{"formula": "Y3Mg3NiPt2", "sg": "P-62m", "xc": "r2SCAN", "average volume per atom [A^3/atom]": 21}